tetragonal Ta2MnB2 (P4/mbm, No. 127) was studied in r2SCAN, where its Mn-projected spin moment magnitude from a calculation with spin-orbit coupling equals 1.31 μ_B.